Simulation summary

r²SCAN+rVV10 gives GaAl3N3Sb [P3m1] a ΔH_f of -1.1 eV per atom.